First-principles data

| Crystal | Space group | Method | Bulk modulus K [GPa] | measured |
|---|---|---|---|---|
| Ga5AlP4As2 | P3m1 | PET-OMat-S (machine-learned potential) | 63 | - |
| Ba2AuAs (barium gold arsenide) | R-3m | PET-OMAD-S (machine-learned potential) | 25 | - |
| AgAlSeTe | I2_12_12_1 | GGA-PBEsol | 54 | - |
| chalcopyrite AgGaTe2 | - | GGA-PBEsol | 49 | bulk modulus 35.7 GPa (chalcopyrite) |
| Mg3Pd4Zn2 intermetallic | P-3m1 | GGA-PBEsol | 112 | - |
| CuAl2Se3Cl | Cm | SevenNet-0 (machine-learned potential) | 32 | - |
| Zr2TiCu intermetallic | P4/mmm | DFT-LDA | 126 | - |
| In6PAs5 | C222 | PET-MAD-S 1.6 (machine-learned potential) | 57 | - |
| ordered WSe0.75S0.25Te | Cm | HSE06+D3(BJ) | 63 | - |
| CaAg4Sb2 (calcium silver antimonide) | R-3m | GGA-PBEsol | 65 | - |
| Mo5Ru3 intermetallic | P4/mmm | GGA-PBEsol | 282 | - |
| Cs2PdS2 (cesium palladium sulfide) | Immm | PET-OMAD-S (machine-learned potential) | 34 | - |